With r2SCAN+SOC, we obtain for the tetragonal Zr2ZnIn(100) surface (space group No. 139) (film thickness 8.7 Å) (remark: doubtful: it includes the strain energy of another functional's geometry) a surface energy of 1.5 J/m².